Calculated properties

Calculations on TaNb3Co2Si4 (Cm) with r2SCAN meta-GGA yield a calculated band gap Eg of 0.00 eV.
With HSE06 hybrid DFT, we obtain for trigonal BaRhO6Br (P312, No. 149) a bulk modulus B0 of 110 GPa.
With DFT (PBEsol), we obtain for orthorhombic LuSe2 (Pmmn, No. 59) (+1.5% uniaxial strain along [100]) (remark: doubtful: the k-mesh, or the interpolation on it, may be too coarse) an E_strained − E_unstrained of 0.577 meV per atom.
With r2SCAN meta-GGA, we obtain for rhombohedral MgCo2BiO6 (R3, No. 146) (at 12 GPa) a lattice parameter a of 5.115 Å, a unit cell dimension c of 12.58 Å, a calculated density of 7.815 g/cc, a mean nearest-neighbor separation of 1.917 Å, a minimum first-shell distance around Bi of 2.167 Å and a d_max from Bi to its first coordination shell of 2.331 Å.
Calculations on cubic Rb3CrTe4 (I-43m, No. 217) (-1.5% biaxial strain in the (001) plane, other dimensions held) with HSE06 hybrid DFT yield a total magnetic moment per atom of 0.12 μ_B/atom.
With v2-sregTM, we obtain for rhombohedral yttrium oxyiodide (R-3m, No. 166) (-2.4% biaxial strain in the (0001) plane) a calculated Eg (direct) of 2.206 eV.
With r2SCAN meta-GGA, we obtain for monoclinic BaSrSnS4 (P21/m, No. 11) an E_f of -1.66 eV per atom.
Calculations on orthorhombic Ta3WAl12 (Immm, No. 71) (+2% biaxial strain in the (001) plane) with r2SCAN meta-GGA yield an electronic density of states near the Fermi level (within about 0.4 eV) of 0.265 states/eV per atom, an E_strained − E_unstrained of 13.47 meV per atom and an average in-plane stress (tensile positive) of 6.738 GPa.